Simulation summary

1. RbZnP (P$\bar{6}$m2): BEEF-vdW elastic constant C$_{13}$ 6.99 GPa, elastic constant C$_{33}$ 51.29 GPa, elastic constant C$_{44}$ 13.74 GPa, Poisson's ratio from the Hill-averaged bulk and shear moduli 0.214, polycrystalline longitudinal sound velocity 4.204 km/s, transverse sound velocity v$_t$ of the polycrystalline aggregate 2.537 km/s
2. Cr$_5$Au$_3$ (P4/mmm): PBEsol (remark: doubtful) elastic constant C$_{13}$ 128.4 GPa, elastic constant C$_{33}$ 185.2 GPa, elastic constant C$_{44}$ 78.29 GPa, largest atomic spin magnetic moment 3.332 Bohr magnetons, Poisson's ratio from the Hill-averaged bulk and shear moduli 0.330, polycrystalline longitudinal sound velocity 4.253 km/s
3. Cs$_2$SCl$_4$Br$_2$ (I4/mmm): LDA elastic constant C$_{13}$ 22.74 GPa, elastic constant C$_{33}$ 36.43 GPa, elastic constant C$_{44}$ 18.13 GPa, Poisson's ratio from the Hill-averaged bulk and shear moduli 0.292, polycrystalline longitudinal sound velocity 3.298 km/s, transverse sound velocity v$_t$ of the polycrystalline aggregate 1.788 km/s
4. BaYSe$_2$H (P4/mmm): PBEsol elastic constant C$_{13}$ 14.38 GPa, elastic constant C$_{33}$ 92.58 GPa, elastic constant C$_{44}$ 18.59 GPa, Poisson's ratio from the Hill-averaged bulk and shear moduli 0.254, polycrystalline longitudinal sound velocity 4.315 km/s, transverse sound velocity v$_t$ of the polycrystalline aggregate 2.477 km/s
5. Ir2Si (I4/mmm), on the lattice of Pt2Si: r2SCAN elastic constant C$_{13}$ 132.4 GPa, elastic constant C$_{33}$ 310.1 GPa, elastic constant C$_{44}$ 40.90 GPa, Poisson's ratio from the Hill-averaged bulk and shear moduli 0.381
6. K$_2$ZnCoH$_6$ (P$\bar{3}$m1): r2SCAN elastic constant C$_{13}$ 1.71 GPa, elastic constant C$_{33}$ 177.3 GPa, elastic constant C$_{44}$ 10.56 GPa, largest atomic spin magnetic moment 0.747 Bohr magnetons, Poisson's ratio from the Hill-averaged bulk and shear moduli 0.240, polycrystalline longitudinal sound velocity 4.563 km/s
7. Hf$_3$Pt$_2$NiSi$_3$ (P3m1): r2SCAN elastic constant C$_{13}$ 111.2 GPa, elastic constant C$_{33}$ 296.4 GPa, elastic constant C$_{44}$ 75.77 GPa, Poisson's ratio from the Hill-averaged bulk and shear moduli 0.300, polycrystalline longitudinal sound velocity 4.987 km/s, transverse sound velocity v$_t$ of the polycrystalline aggregate 2.664 km/s
8. ScAgO$_2$ (P6$_3$/mmc): r2SCAN elastic constant C$_{13}$ 84.16 GPa, elastic constant C$_{33}$ 353.8 GPa, elastic constant C$_{44}$ 10.84 GPa, Poisson's ratio from the Hill-averaged bulk and shear moduli 0.369